Computed values

crystal  case  method  remark  result
amorphous Zr29.6Y4.4O65.9  -  r2SCAN+rVV10  a learned potential made the glass; this method failed its lab check; its conductivities tend to be low  thermal conductivity (Allen-Feldman, 600 K) 1.23 W/m-K
amorphous HfSiO4  Zr on Hf's site, mean over sites, Fermi level at the valence band's top, against ω-Zr and hcp Hf  r2SCAN meta-GGA  the same calculation in HSE06 failed its lab check; a learned potential made the glass  defect formation enthalpy in charge state +1 0.15 eV; defect formation enthalpy in charge state 0 0.15 eV; defect formation enthalpy in charge state -1 4.68 eV
amorphous Ge13Se53S26Te8  -  r2SCAN+rVV10  a learned potential made the glass; this method failed its lab check; its conductivities tend to be low  thermal conductivity (Allen-Feldman, 100 K) 0.109 W/m-K; thermal conductivity (Allen-Feldman, 150 K) 0.114 W/m-K; thermal conductivity (Allen-Feldman, 200 K) 0.116 W/m-K; thermal conductivity (Allen-Feldman, 250 K) 0.117 W/m-K; thermal conductivity (Allen-Feldman, 400 K) 0.118 W/m-K; thermal conductivity (Allen-Feldman, 500 K) 0.119 W/m-K
amorphous Hf76La16Si8 oxynitride with 44% N  -  r2SCAN+rVV10  a learned potential made the glass  Cahill–Pohl κ_min at room temperature 0.85 W/m-K; Cahill–Pohl κ_min in the high-temperature limit 0.93 W/m-K; longitudinal sound velocity 4.68 km s⁻¹; transverse speed of sound 2.44 km s⁻¹
amorphous Al56Si30P14 oxide  -  r2SCAN+rVV10  a learned potential made the glass; the cells have voids  harmonic specific heat at 100 K 0.251 J/g·K; harmonic specific heat at 150 K 0.410 J/g·K; harmonic specific heat at 200 K 0.548 J/g·K; harmonic specific heat at 250 K 0.663 J/g·K; harmonic specific heat at room temperature 0.757 J/g·K; harmonic specific heat at 400 K 0.895 J/g·K
amorphous Zr30.9La5.5O50.9N12.7  -  r2SCAN+rVV10  a learned potential made the glass  Cahill–Pohl κ_min at room temperature 1.0 W/m-K; Cahill–Pohl κ_min in the high-temperature limit 1.1 W/m-K; longitudinal sound velocity 5.64 km s⁻¹; transverse speed of sound 2.99 km s⁻¹
amorphous Al28.6Ti9.5O61.9  -  r2SCAN+rVV10  a learned potential made the glass  harmonic specific heat at 500 K 0.949 J/g·K; harmonic specific heat at 600 K 0.996 J/g·K
amorphous Si84Ba6B5La5 oxynitride with 22% N  -  r2SCAN+rVV10  a learned potential made the glass  density 2.89 g cm⁻³
amorphous Al2HfO5  Co on the Hf site (Co_Hf), site-averaged  HSE06 hybrid DFT  this method failed its lab check; a learned potential made the glass; only 1 of 6 sites gave a value  effective Hubbard correlation energy U of the defect in the -1 charge state 1.45 eV
amorphous Si27.9Al4.1B2.4O65.6  -  r2SCAN+rVV10  a learned potential made the glass; the cells have voids  high-frequency relative permittivity (ε∞) 2.13; static permittivity εs 3.91
amorphous Nb2O5  Ag on the Nb site (Ag_Nb), site-averaged  HSE06 hybrid DFT  this method missed its lab check; a learned potential made the glass  vertical (Franck–Condon) -3 → -2 transition level above the VBM 0.69 eV; EC − Et, vertical transition -3 → -2 3.62 eV; vertical (Franck–Condon) -3 → -4 transition level above the VBM 3.51 eV; EC − Et, vertical transition -3 → -4 0.81 eV; vertical (Franck–Condon) -4 → -3 transition level above the VBM 1.04 eV; EC − Et, vertical transition -4 → -3 3.27 eV
amorphous GeSbSe (atomic ratio Ge:Sb:Se = 25:18:57)  -  r2SCAN+rVV10  a learned potential made the glass  harmonic specific heat at 100 K 0.211 J/g·K; harmonic specific heat at 150 K 0.248 J/g·K; harmonic specific heat at 200 K 0.266 J/g·K; harmonic specific heat at 250 K 0.275 J/g·K; harmonic specific heat at room temperature 0.280 J/g·K; harmonic specific heat at 400 K 0.286 J/g·K